Crystal	Symmetry	Method	Remark	Energy relative to the composition-weighted average of KHF₂ and CsHF₂ in their I4/mcm forms [meV per atom]
CsKH₂F₄	I422	RPBE	doubtful: the cell and its end members may not have kept one structure	19.97